Computed values

* MnFe2SiGe in P2/m: DFT-PBEsol formation enthalpy -0.3 eV/atom
* InCs3Br6 in #225: DFT (LDA) (remark: doubtful: it includes the strain energy of another functional's geometry) formation enthalpy -1.6 eV/atom
* C15 Ni2Hf: DFT-r2SCAN formation enthalpy -0.5 eV/atom
* HfWO5 in C2/m, Cm order with 86% unlike pairs: DFT-PBEsol formation enthalpy -2.8 eV/atom
* lead metastannate (PbSnO3) in #140: DFT-PBEsol formation enthalpy -1.5 eV/atom
* Hf2SnTe6 in C2/m: HSE06+D3(BJ) formation enthalpy -0.7 eV/atom
* Al6Pt2Mo2Nb in #8: DFT-HSE06 (remark: doubtful: this method may have relaxed the cell to another structure than the given one) formation enthalpy -0.4 eV/atom
* PbRb2Cl4 in #12: DFT-PBEsol formation enthalpy -1.6 eV/atom
* W3Si4 in #139: DFT-PBEsol formation enthalpy -0.4 eV/atom
* ordered ZrSe1.2Te0.8 in #164: rVV10 formation enthalpy -1.1 eV/atom
* ZrSi4C4Sn in #8: DFT-r2SCAN (remark: doubtful: it includes the strain energy of another functional's geometry) formation enthalpy 0.1 eV/atom
* La3In2Ga in P-3m1: DFT-r2SCAN formation enthalpy -0.6 eV/atom
* PtPdSe3S in P1: MACE-MPA-0 (machine-learned potential) (remark: doubtful: it includes the strain energy of another functional's geometry) formation enthalpy -0.3 eV/atom
* SnW2S5Te in #8: PET-MAD-S 1.6+D3(BJ) (machine-learned potential) (remark: doubtful: it relaxed to a cell whose proportions differ from the given one's by over 8%) formation enthalpy -0.5 eV/atom
* Li4HF3 in #221: DFT-r2SCAN formation enthalpy -2.5 eV/atom
* Ni2PdPt2Fe2 in #12: DFT-PBEsol formation enthalpy -0.1 eV/atom
* Ga2Ni4LuLa in #187: WC formation enthalpy -0.5 eV/atom
* Mo2NbO6 in #136: DFT-PBEsol formation enthalpy -2.2 eV/atom
* CoMoGe in #62: DFT-r2SCAN formation enthalpy -0.1 eV/atom
* Pb2BO3Br in #150: AM05 formation enthalpy -1.6 eV/atom
* Hf2NbSe2Te4 in #156: DFT-HSE06 (remark: doubtful: it includes the strain energy of another functional's geometry) formation enthalpy -0.8 eV/atom
* Pb2HgSe2Te in Cm: optPBE-vdW formation enthalpy -0.3 eV/atom
* CrNb3Hf2N6 in #156: DFT (LDA) (remark: doubtful: it includes the strain energy of another functional's geometry) formation enthalpy -1.5 eV/atom
* Cu2Ba3O5 in #71: DFT-r2SCAN formation enthalpy -2.1 eV/atom
* CuAu2P in #123: PET-MAD-S 1.6 (machine-learned potential) formation enthalpy 0.2 eV/atom
* Fe2Pt3Pd7 in C2/m: r²SCAN+rVV10 formation enthalpy -0.2 eV/atom
* Fe2CoGe in P4/mmm: MACE-MPA-0 (machine-learned potential) formation enthalpy -0.1 eV/atom
* NiPt4Ag3 in P3m1: DFT-PBEsol formation enthalpy 0.1 eV/atom
* PbMgKCs in #11: WC formation enthalpy -0.2 eV/atom
* WIrCoCu in F-43m: DFT-HSE06 (remark: doubtful: it includes the strain energy of another functional's geometry) formation enthalpy 0.0 eV/atom
* TaLi2O3 in #12, atomic ordering with C2/m symmetry: SCAN+rVV10 (remark: doubtful: it includes the strain energy of another functional's geometry) formation enthalpy -2.6 eV/atom
* Sr2YFeO6 in Fm-3m: vdW-DF2 formation enthalpy -2.8 eV/atom